DFT results

## B1 MgO, complex of a B dopant on a Mg site and a B dopant on a Mg site, charge -1, spin 1/2, about C2v symmetry, nucleus: Mg with 6 O at 2.05 to 2.20 Å, 2.7 Å from the atom with the most spin, mean of 4 alike
r2SCAN on HSE06 geometries results
e²qQ/h for ²⁵Mg: 4.63 MHz
local spin population from Voronoi analysis: 0.002 electrons